| compound | symmetry | case | functional | remark | result |
|---|---|---|---|---|---|
| gaseous CN | - | name: cyano radical | binary-encounter-Bethe (BEB) theory on Hartree-Fock orbitals with an ωB97M-V threshold | not checked against measurements | electron-impact ionization rate coefficient (Maxwellian electrons, kT = 2 eV) 1.7e-17 m³/s |
| MgO | - | Cu_Mg defect, total magnetic moment 1 μB for q = 0 and 0 μB for q = -1 | HISS | - | mass-weighted displacement ΔQ between the charge states (0/-1) 1.49 amu^½ Å; largest displacement of an atom between the charge states (0/-1) 0.19 Å |
| gas-phase reaction cyclo[C(CO)CHCHCHCH] → cyclo[CCHCHCHCH] + CO | - | - | CCSD(T)//PBE0-D3(BJ) | not checked against measurements | reaction enthalpy at 298 K 290.6 kJ/mol |
| wurtzite GaN | P63mc | interstitial Ta, net spin 1 μB at charge +2 and 0 μB at charge +1, in a metastable form at charge +2 | r2SCAN | the same atoms are lower as another defect; this method missed its lab check | transition level above valence band (+2/+1) 1.42 eV; transition level below conduction band (+2/+1) 0.94 eV |
| wet-chemical scission of the organosilicate low-k model compound Si(CH3)2(OH)–OSi(OH)3 at its Si–O bond by HF combined with HCl in aqueous medium | - | associative mechanism, not the lowest pathway located, 3 additional explicit waters, preformed etchant complex at 1 mol/L | ωB97M-V/C-PCM//B3LYP-D4 | this method missed its lab check | Gibbs energy barrier at 25 °C (largest rise from the reactants or any minimum reached first) 68.3 kJ/mol |
| a-InGaZnO (In:Ga:Zn = 3:2:1) | - | Ga atom (bonded to 5 O at 1.91 to 1.98 Å), defect-free, melt-quenched sample 3 | HSE06 on r2SCAN geometries | such values missed their lab check; a learned potential made the glass | quadrupole coupling C_Q of ⁷¹Ga 25.5 MHz |
| α-cristobalite SiO2(101) with 4.9 single silanols per nm² | - | band of the symmetric C-H stretch of CH3 bonded to N (6 modes per cell) at the reacting site after the step Zn-O-H* + Hf(NMe2)4 → Zn-O-Hf(NMe2)3* + HNMe2 (earlier: ZnMe2 binds at O-H and loses Me as CH4, then H2O replaces the grafted group's Me with OH, releasing CH4), 1.6 nm² cell | r2SCAN+rVV10 | the product may have lower forms | mean length of the stretching bonds 1.100 Å; Cartesian force constant between the bond's two atoms (along the bond) 27.8 eV/Å² |
| amorphous Ta2O5 surface with OH at an areal density of 4.7 nm⁻² | - | surface O atom (bonded to Ta, and to Al of the adsorbate; 1.2 Å below the adsorbate-free surface's top heavy atom) beside the adsorbed product of the step O-H* + O-AlMe2* → (O)2AlMe* + CH4 (earlier: AlMe3 monomer binds at O-H and loses Me as CH4), surface coverage 0.79 nm⁻² | HSE06 ΔSCF on r2SCAN+rVV10 geometries | its lab check passed, but had no case like this; one small patch, and a learned potential made the glass; the surface is metastable, as it has a lower form; the product may have lower forms | core-level O 1s binding energy (from the vacuum level of the adsorbate-free surface, calibrated to one measured line) 534.66 eV; core-level O 1s binding-energy shift (relative to the substrate's own line) -0.65 eV |